compound & symmetry & case & theory & remark & result \\
\hline
F at the Ir(111)/β-Si3N4(0001) coincidence interface & - & area per solute 1.60 nm², supercell with 25:3 surface cells, rotation angle 30°, in-plane strains in Si3N4 of 3.2% and 3.2% & RPBE & the same calculation in r2SCAN missed its lab check; an idealized interface, with no sites tried inside the Si3N4 & Rice-Wang change in cleavage work per impurity atom (negative when embrittling), impurity left on the Ir side of the cleaved interface -0.43 eV \\
the aqueous reaction CH3C(O)OOH + Ge(SiH3)3(OSiH3) → CH3COOH + Ge(SiH3)2(OSiH3)2 & - & undissociated molecules at 1 mol/L in pure water, no explicit solvent & ωB97M-V/C-PCM//B3LYP-D4 & checked against only a few measurements & ΔG of reaction (25 °C) -440.3 kJ/mol \\
a parallel bilayer of MoSe2 sliding from AbA BcB to AbA CaC stacking & - & at +1% biaxial strain, sites lettered from the bottom, anions in capitals & r²SCAN+rVV10 & this method missed its lab check & shear domain-wall width w from the Frenkel-Kontorova (FK) model 3.89 nm \\
aluminum nitride & - & Be-vacancy pair (Be_Al–V_Al), total magnetization (μB): 1 for q = -1, 0 for q = -2 & hybrid DFT (HSE06) & the spin is unsure; may be a broken-symmetry spin state; the pair isn't bound at some charges; such barriers missed their lab check, and real ones can be far lower & Marcus activation energy for hole capture by the defect in charge state -2 1.05 eV \\
cubic aluminum & Fm-3m & Ti_Al + N_i defect complex, cell with 108 lattice sites, defect–defect distance 4.34 Å, 1 bridging host atom, N 4-fold coordinated to Al & DFT (r2SCAN) & - & shortest N-Al interatomic distance 1.85 Å \\
Si32P4O74 supercell representing PSG with Si/P = 8 & - & one Ar atom, most favorable site in one cell, center to nearest glass atom 3.26 Å before insertion, shortest contact after insertion 3.27 Å for Ar–O & r²SCAN on r²SCAN+rVV10 geometries & not checked against measurements; the glass is a bond-switching model & insertion energy (from the gas phase, negative when bound) -0.08 eV \\
Si3N4 on polar GaN surfaces & - & N atom (bonded to 2 Si at 1.60 to 1.62 Å with an angle of 144°; 2.8 Å from the defect's centre; 3.5 Å into the amorphous Si3N4 from the interface at the Ga face (0001) of GaN) at an N vacancy (charge -1; 5.1 Å into the amorphous Si3N4 from the interface at the Ga face (0001) of GaN) in a stack & PBEsol ΔSCF on HSE06 geometries & atoms' shifts narrowly missed their lab check; one small model of the interface; includes a wider rearrangement of the stack & ΔBE (N 1s, same atom, with defect minus without) -2.48 eV; N 1s binding-energy shift excluding final-state screening, vs. the same atom with no defect -2.11 eV; core-hole screening contribution to the N 1s shift with respect to the same atom in the absence of the defect -0.37 eV \\
gas-phase dissociation Me-amd → CH3NC(CH3)NCH2 + H & - & parent molecule: the neutral radical of the N,N'-dimethylacetamidinato ligand & CCSD(T)//ωB97X-D3(BJ) & not checked against measurements & BDE(0 K) 1.67 eV \\
isolated system of one neutral carbon atom and one neutral silver atom & - & vs. E_cm, classical scattering on the repulsive part of V(r), lowest state found & scalar-relativistic ωB97M-V & not checked against measurements & σ_MT(E = 100 eV) 2.45 Å²; σ_MT(E = 300 eV) 1.47 Å²; σ_MT(E = 1000 eV) 0.720 Å²; σ_MT(E = 3000 eV) 0.315 Å² \\
adsorbed cyclo-C(CH2CH3)(O)CHCCHCHCH on the (0001) surface of ruthenium & - & - & RPBE//rev-vdW-DF2 & the same calculation in rev-vdW-DF2 missed its lab check & ΔE_f (vs. CH4(g), H2O(g), H2(g)) 9.81 eV \\
bare monoclinic ZrO2(-111) & - & Cl atom (bonded to 2 Zr of the surface) of reacted Cl2 (split into Cl (on O) and Cl (on Zr)), coverage 0.75 per nm² & r²SCAN on r²SCAN+rVV10 geometries & other products may be lower & net Bader charge of the chlorine atom in the ground state -0.71 e; q_Bader(Cl) with the core hole (hole charge included) 0.02 e; number of electrons gained by the adsorbate on core-hole formation from Bader analysis, which overestimates the charge transfer 0.24 \\
six-coordinate site of α-AlF3(01-12) & - & ligand transfer F* + BCl3 → Cl* + BFCl2, which hands Cl to a top Al atom (originally bonded to 6 F; already with 2 Cl in place of as many F), simulation cell with a 1.92 nm² cross-section parallel to the surface & transition-state theory on HSE06-D3(BJ)//r²SCAN+rVV10 & r2SCAN+rVV10 missed its lab check on barriers; a higher saddle may lie on the way; the barrier may be largely the molecule's release from another site; the products lie above the transition state & log10 of the rate per empty site in s⁻¹ for gas-phase reactant at 1 Torr crossing the barrier at 150 °C -19.5; log10 of the rate per empty site in s⁻¹ for gas-phase reactant at 1 Torr crossing the barrier at 250 °C -15.5; log10 of the rate per empty site in s⁻¹ for gas-phase reactant at 1 Torr crossing the barrier at 350 °C -12.8; log10 of the rate coefficient in s⁻¹ for crossing the activation barrier from the adsorbed state, 150 °C -18.8; log10 of the rate coefficient in s⁻¹ for crossing the activation barrier from the adsorbed state, 250 °C -12.6; log10 of the rate coefficient in s⁻¹ for crossing the activation barrier from the adsorbed state, 350 °C -8.4 \\
a-InGaZnO4 (low density, 5.24 g/cc) & - & In atom (neighbours O at 1.98, 2.06, 2.11 and 2.20 Å; nearest metal Ga at 3.34 Å; 4.55 Å from the defect) at an O vacancy (charge +1; the missing O was bonded to 2 Ga and 2 Zn; nearest metals Ga at 1.7 Å, Ga at 1.9 Å, Zn at 2.5 Å, Zn at 3.3 Å and Zn at 3.7 Å) & LAK on r²SCAN geometries & not checked against measurements; a learned potential made the glass; the isotropic part lacks core polarization; this form is never the stable one in HSE06 & ¹¹⁵In Fermi contact hyperfine coupling 63.4 MHz; A_min(¹¹⁵In) (hyperfine principal value of smallest magnitude) 60.5 MHz; second-strongest principal hyperfine coupling to the indium-115 nucleus 61.4 MHz; ¹¹⁵In hyperfine interaction along the principal axis of strongest coupling 68.4 MHz \\
Co_6 cluster adsorbed on Cu(111) & - & minimum-energy configuration found, non-reacted with the surface & r²SCAN+rVV10 & this method missed its lab check & binding energy per atom relative to isolated adatoms (positive = bound) 0.61 eV; dissociation energy for loss of one atom as an isolated adatom 0.89 eV; cohesive energy per atom of the adsorbed cluster, including its bonding to the surface, vs. free atoms (positive = bound) 3.75 eV; fragmentation energy into adsorbed clusters of 4 and 2 atoms 1.40 eV; fragmentation energy into adsorbed clusters of 3 and 3 atoms 1.45 eV \\
CH3-functionalized a-SiO2 with 4.1 Si-CH3 sites per nm² & - & O atom (in a molecule with no bond to the surface; bonded to C and Si; one of 3 alike) of intact adsorbed SiPh(OMe)3, 0.69 nm⁻² coverage & r²SCAN on r²SCAN+rVV10 geometries & one small patch, and a learned potential made the glass & net Bader charge of the oxygen atom in the ground state -1.38 e; q_Bader(O) with the core hole (hole charge included) -0.77 e; number of electrons gained by the adsorbate on core-hole formation from Bader analysis, which overestimates the charge transfer 0.05; initial-state O 1s CLS range over like atoms (max − min) 0.11 eV \\
H-covered 4H-SiC(0001) & - & reaction CH4(g) + H* → CH3* + H2(g) (exchange with a surface group; the two bonds swap partners) at a surface Si atom, 0.98 nm² cell & r²SCAN+rVV10 & - & net Bader charge of the reacting Si atom at the saddle point 2.86 e; net Bader charge of the reacting C atom at the saddle point -0.43 e \\
La_Hf in the Pt(111)/a-HfO2/Pt(111) stack & - & interface 1, 2.6 Å from the electrode's outer plane, site bound to 6 O, 9.9×10¹³ /cm² & DFT (r2SCAN) & one site in one model; includes another atom's leaving its site & defect-induced gain in Bader electrons of the electrode -0.57; shortest interatomic distance from the La atom to a bonded neighbor, O 2.29 Å; q_B(La), the net Bader charge 2.10 e \\
tetragonal dititanium nitride & P42/mnm & diffusion of interstitial Au & optB86b-vdW on r²SCAN geometries & not checked against measurements & migration energy along [001] 0.55 eV; activation energy for migration in three dimensions 2.19 eV; E_sol of Au at the highest saddle point (μ_Au = E_bulk) 5.15 eV \\
Mo(110), with half a layer of O in threefold hollows (2×1) & - & Cl atom (in Cl3Si; bonded to Si; one of 3 alike) of reacted SiCl4 (split into Cl3Si (on O) and Cl (on Mo)), coverage 0.89 per nm² & r²SCAN on r²SCAN+rVV10 geometries & other products may be lower & net Bader charge of the chlorine atom in the ground state -0.73 e; q_Bader(Cl) with the core hole (hole charge included) -0.03 e; number of electrons gained by the adsorbate on core-hole formation from Bader analysis, which overestimates the charge transfer 0.40; initial-state Cl 2p3/2 CLS range over like atoms (max − min) 0.13 eV \\
gas-phase reaction Rh(C2H4)2(acac) → Rh(C2H4)2 + acac & - & acac: acetylacetonate & RPBE//PBE0-D3(BJ) & not checked against measurements & reaction enthalpy Δ_rH at T = 298 K 291.2 kJ/mol \\
first intermediate in the aqueous cleavage of the Si-O bond of SiF3-OB(OH)2 (a cluster model of borosilicate glass) by HF & - & 3 further explicit waters, etchant at 1 mol/L, associative path; at this point: adduct & ωB97M-V/SMD//B3LYP-D4 & - & Si-O Wiberg bond order (bond to the leaving group) 0.66; IAO-derived charge of the silicon center 2.06 e; IAO charge on the leaving O -0.87 e \\
initially bare anatase TiO2(101), after adsorbing 1.7 HF per nm² & - & 1.16 nm² cell & r²SCAN+rVV10 & - & Q_Bader (mean) of added F bound to 1 Ti -0.64 e; average F–Ti bond length of added F bonded to 1 Ti 1.790 Å \\
gaseous AsH(SiH3) & - & name: hydrido(silyl)arsenic & binary-encounter-Bethe (BEB) theory on Hartree-Fock orbitals with an ωB97M-V threshold & not checked against measurements & Maxwellian EII rate coefficient at kT_e = 2 eV 4.1e-16 m³/s; Maxwellian EII rate coefficient at kT_e = 3 eV 2.9e-15 m³/s; Maxwellian EII rate coefficient at kT_e = 5 eV 1.7e-14 m³/s; Maxwellian EII rate coefficient at kT_e = 10 eV 7.7e-14 m³/s \\
an O vacancy near the interface of amorphous SiO2 on amorphous InGaZnO4 & - & 0.3 Å into the amorphous SiO2 from interface 1, at a site bonded to 1 In + 1 Si + 1 Zn & hybrid DFT (HSE06) & one site in one model; a metastable level; this method missed its lab check & (+1/0) charge transition level above the a-InGaZnO4 VBM 2.39 eV; energy from the +1/0 transition level up to the amorphous InGaZnO4 CBM 0.23 eV; (+1/0) charge transition level above the a-SiO2 VBM 2.79 eV; energy from the +1/0 transition level up to the amorphous SiO2 CBM 4.68 eV \\
an O vacancy holding one H in amorphous In-Ga-Zn oxide (In:Ga:Zn = 3:2:1) & - & mean over 3 sites with 3 In + 1 Ga around the site, Fermi level at the conduction band minimum, against ½O2 and ½H2 & hybrid DFT (HSE06) & a learned potential made the glass; not checked against measurements & charged-state formation energy (q = +1) 3.17 eV \\
amorphous In2O3 & - & O atom (neighbours In at 2.06 Å (which has 6 O), In at 2.09 Å (5 O), In at 2.09 Å (5 O); 2.43 Å from the defect) at an O vacancy holding two H (charge 0; as two H on metals; the missing O was bonded to 4 In; nearest metals In at 1.8 Å, In at 2.4 Å, In at 2.5 Å, In at 3.1 Å and In at 3.7 Å) & DFT (r2SCAN) & such values missed their lab check; a learned potential made the glass; the sign means little, as η is near 1 & ¹⁷O NMR quadrupolar coupling parameter C_Q 3.31 MHz; asymmetry η_Q of the quadrupole coupling tensor 0.90 \\
isolated system of one neutral argon atom and one neutral scandium atom & - & lowest electronic state found, relative to the separated-atom limit & scalar-relativistic LDA & not checked against measurements & pair interaction energy at an interatomic distance of 0.2 Å 7371.1 eV; pair interaction energy at an interatomic distance of 0.25 Å 4747.3 eV; pair interaction energy at an interatomic distance of 0.3 Å 3150.2 eV; pair interaction energy at an interatomic distance of 0.35 Å 2155.4 eV; pair interaction energy at an interatomic distance of 0.4 Å 1531.9 eV; pair interaction energy at an interatomic distance of 0.45 Å 1123.0 eV \\
gas-phase dissociative ionization e⁻ + Hf(NMe2)2(OiPr) → Hf(NMe2)2 + OiPr⁺ (rearranged) + 2 e⁻ & - & - & B2GP-PLYP-D3(BJ)//ωB97X-D3(BJ) & not checked against measurements & thermochemical threshold E_th(0 K) 10.71 eV \\
fluorosilicate glass (SiOF) with 7% F (modelled as Si36F8O68) & - & reaction Si-F + HBr → Si-Br + HF of one molecule with one Si-F bond, at one 1.59 Å bond picked for a low transition state, with the attacked Si bonded to 1 F and 3 O, and the leaving F to 1 Si & transition-state theory on r²SCAN+rVV10 & not checked against measurements; the glass is a bond-switching model; may be several orders of magnitude too high; no tunnelling or back reaction & base-10 logarithm of the unimolecular rate constant in s⁻¹ for reaction of the pre-reactive complex at 25 °C -15.8; lg r at 25 °C (reaction frequency r per bond in s⁻¹, gas uptake equilibrated at 1 bar) -19.0 \\
amorphous In-Ga oxide (In:Ga = 2:1) & - & In atom (bonded to 5 O; 3.97 Å from the defect) at an O vacancy (charge +2; the missing O was bonded to 3 In and 1 Ga; nearest metals Ga at 2.1 Å, In at 2.2 Å, In at 2.6 Å, In at 2.6 Å and Ga at 3.3 Å) & DFT (r2SCAN) & such values missed their lab check, which had only other elements; a learned potential made the glass & ¹¹⁵In nuclear quadrupole coupling constant (C_Q) 148 MHz; asymmetry η_Q of the quadrupole coupling tensor 0.24 \\
unimolecular gas-phase decomposition of CH2CN to CN + CH2 & - & parent molecule: cyanomethyl radical & B2GP-PLYP-D3(BJ)//ωB97X-D3(BJ) & not checked against measurements & BDE(0 K) 6.01 eV \\
tetragonal CNTi2 & I41/amd & Al interstitial (Al_i), ordered alloy & DFT (r2SCAN) & - & Bader charge on Al 2.37 e; atomic magnetic moment of aluminum 0.0 Bohr magnetons; Ω_rel 19.5 Å^3; shortest Al-N interatomic distance 1.82 Å; shortest Al-C interatomic distance 1.89 Å; shortest Al-Ti interatomic distance 2.24 Å \\